Compound	Symmetry	System	Theory	Remark	Result	lab value
monoclinic Cu₂Al₂SeS₃	C2, No. 5	-	GGA-PBEsol	without LO-TO splitting	highest Γ-point phonon frequency 430 cm⁻¹	-
AuAs	I4/mmm	on the lattice of AuSb	HSEsol	-	calculated bandgap energy 0.00 eV	-
tetragonal Pd₅Cu	P4/mmm, No. 123	-	MACE-MPA-0 (machine-learned potential)	without LO-TO splitting	highest Γ-point phonon frequency 202 cm⁻¹	-
hexagonal Mo₃Rh	P6₃/mmc, No. 194	-	GGA-PBEsol	without LO-TO splitting	highest Γ-point phonon frequency 230 cm⁻¹	-
trigonal AgInSe₂	P3m1, No. 156	-	MACE-MPA-0 (machine-learned potential)	-	lowest zone-centre optic mode frequency (negative when imaginary) 27.85 cm⁻¹	-
rhombohedral MgCd₃S₂Se₂	R3m, No. 160	-	GGA-PBEsol	-	lowest zone-centre optic mode frequency (negative when imaginary) 28.59 cm⁻¹	-
tetragonal Sc₂Sb	P4/nmm, No. 129	-	r²SCAN	-	cell parameter a 4.218 Å; unit-cell parameter c 7.811 Å; crystallographic density Dx 5.059 g/cc; average nearest-neighbor distance ⟨dNN⟩ 2.953 Å; Sc–neighbour distance averaged over the 5 closest atoms 3.000 Å	a = 4.205, c = 7.79 Å (Cu2Sb type)
cubic NaCa₄B₃N₆	Im3̄m, No. 229	-	LAK	-	electron effective mass m* 0.42 m_0	-
HgGaSSe	R3m	-	rVV10	without LO-TO splitting	highest Γ-point phonon frequency 277 cm⁻¹	-
orthorhombic BeCd₃Te₂Se₂	Cmm2, No. 35	-	GGA-PBEsol	-	heat of formation -0.45 eV per atom	-
rhombohedral Hf₃S₅Se	R3, No. 146	-	r2SCAN+D3(BJ)-ATM+SOC	-	mean atomic volume 23.1 Å^3/atom	-
monoclinic Hg₃Al₃Sb₃SO₂	Cm, No. 8	-	HSE	-	calculated bandgap energy 1.11 eV	-
monoclinic YAgSe₂	P2/m, No. 10	-	DD-RSH-CAM+SOC	-	calculated minimum vertical band gap 2.715 eV	-
tetragonal Ca₃Pt₂Au	P4/mmm, No. 123	-	HSE	-	mean atomic volume 22.2 Å^3/atom	-
cubic Ba₂IrZnO₆	Fm3̄m, No. 225	at 6 GPa	GGA-PBEsol	not the ground state; without LO-TO splitting	highest Γ-point phonon frequency 765 cm⁻¹	-
cubic Rb₃SO₄F	P4̄3m, No. 215	-	GGA-PBEsol	-	G_Hill 15.39 GPa; isotropic Young's modulus in the Voigt–Reuss–Hill (VRH) scheme 39.49 GPa; single-crystal elastic constant C11 48.66 GPa; single-crystal elastic constant C12 21.22 GPa; single-crystal elastic constant C44 16.61 GPa	-